Formula	Space group	Method	Bader volume averaged over Cs sites [Å³]	Bader volume averaged over Rb sites [Å³]	Bader volume averaged over I sites [Å³]	Bader volume averaged over Br sites [Å³]
tetragonal CsRb2I2Br	I4/mmm	r²SCAN+rVV10	41.3	30.8	63.3	50.4